Computed values

formula  symmetry  case  functional  lattice constant a [Å]  lattice constant c [Å]  mean distance from the doped site to its 3 nearest neighbours [Å]  change in volume per atom [%]
Ge3Si3N8  P-6  C substituting for N (next to 3 Ge), 1 in 16  DFT (PBEsol)  7.888  2.986  1.889  1.142